With hybrid DFT (HSE06), we obtain for the Mo2RuCu(110) surface (#99) (6.7 Å film) a D(E) averaged from about 0.2 eV below to about 0.2 eV above E_F of 0.760 states/eV per atom.
Calculations on a Ti atom occupying an Al lattice site (site 1 of 2) in In4Al2P5As (#25) (1 in 4) with DFT (r2SCAN) yield a largest atomic spin magnetic moment of 0.832 μ_B.
With AM05, we obtain for a neutral C-on-N antisite defect (site 2 of 3) in HfNb5C3N3 (#156) (48-atom cell) a D(E) averaged from about 0.4 eV below to about 0.4 eV above E_F of 0.350 states/eV per atom.
With DFT (r2SCAN), we obtain for Mg4Pd5Au (P4/mmm) a V/N of 15.8 A^3/atom.
With DFT (r2SCAN), we obtain for neutral B in an interstitial position in Ca2Au3Zn4Sn (#115) (30-atom cell, from the pure elements) a formation energy E_f of 2.20 eV.
With DFT-PBEsol, we obtain for a neutral W-on-Al antisite (site 2 of 4) in WMoPtAl9 (P312) (36-atom cell, from the pure elements) a formation energy E_f of 1.03 eV.
Calculations on neutral B in an interstitial position in PtAgBi2O6 (#146) (30-atom cell, from the pure elements) with DFT (r2SCAN) yield a formation energy E_f of -4.75 eV.
With optB86b-vdW, we obtain for SrAgCuGe2 (#119) a D(E) averaged from about 0.4 eV below to about 0.4 eV above E_F of 0.331 states/eV per atom.
Calculations on a sheet of SbAsO3 (P21/c) (3 layers) with r2SCAN+D3(BJ) yield a cleaving energy of 0.39 J/m^2.
With DFT (r2SCAN), we obtain for Sc4SbTe3 (#65) a D(E) averaged from about 0.4 eV below to about 0.4 eV above E_F of 0.674 states/eV per atom.
Calculations on the CaMg5P4(11-20) surface (#164) (8.4 Å film) with hybrid DFT (HSE06) yield an ionization potential (IP) of 4.78 eV.
With TASK, we obtain for a Ge atom occupying an As lattice site in BaMgAsH (#156) (1 in 9) a cell spin magnetic moment of 0.995 μ_B and a largest atomic spin magnetic moment of 0.334 μ_B.